Calculated properties

Within PBEsol on HSE06 geometries, Zr at the Hf position neighboring Sr at the Hf position in monoclinic HfO₂ [P2₁/c, #14] (charge -1, spin 1/2, about C1 symmetry, nucleus: Hf with 7 O at 2.04 to 2.21 Å, 3.09 Å from the atom with the most spin) is found to have a Voronoi atomic spin population ρ of -0.003 electrons.